First-principles data

Task: estimate the r2SCAN+D4 result for a (110) film of CsI (around 11 angstroms thick, outermost cesium swapped out for thallium).
Answer: ionization potential (IP) 6.05 eV

Q: What does HSE06 give for the (010) surface of AlIn2PAs2 [#8] (4.1 Å thick film)?
A: The theoretical minimum vertical band gap is 2.522 eV.

Q: What does HSE03 give for NaLiLa2Ti4O12 [I4/mmm] (remark: doubtful: it includes the strain energy of another functional's geometry)?
A: The enthalpy of mixing ΔH_mix from the P4/mmm end members NaLaTi2O6 and LiLaTi2O6 is 0.078 meV per atom.

Q: What does PBEsol give for the (11-20) surface of CdGeN2 [P3m1] (6.6 Å film)?
A: The mean NN distance is 1.908 angstrom, the slab thickness between the outermost nuclei is 5.633 angstrom and the shortest interatomic distance is 1.763 angstrom.

Q: What does PBEsol give for a neutral Pt-on-Sb antisite in pyrite-type PtSb2 [Pa-3] (24-atom cell)?
A: The electronic density of states near the Fermi level (within about 0.4 eV) is 0.263 states/eV per atom.

Q: What does LDA give for Pb3Si2C [I-4m2]?
A: The ΔEf is 0.91 eV per atom.

Task: estimate the MACE-MPA-0+D3(BJ) (machine-learned potential) result for the (0001) surface of α-quartz SiO2 (5.5 Å thick film).
Answer: surface formation energy 2.41 J m-2
Measurements on SiO2 (quartz, P3121) find a mean surface energy of 0.78 J/m² (powder).

Q: What does r2SCAN give for the (010) surface of monoclinic NaOH (8.4 Å thick film)?
A: The surface formation energy is 0.52 J m-2.